{"compound": "[Cu(iPr-amd)]2/NH₃ thermal ALD of Cu on Cu(111)", "system": "doses: 10 Pa for 2 s then 100 Pa for 10 s, with 5 s purges, iPr-amd: N,N'-diisopropylacetamidinate", "method": "a mean-field microkinetic model on r²SCAN+rVV10//rev-vdW-DF2 (worse than guessing on published processes)", "remark": "this model missed its lab check; the precursor already loosens a ligand as it lands; the model has no sink for the precursor's carbon, so any that stays limits growth; unlimited, CVD-like growth from an endless supply of gas", "net areal density of Cu atoms added per cycle at 100 °C [atoms/nm²]": 5.2, "net areal density of Cu atoms added per cycle at 200 °C [atoms/nm²]": 5900}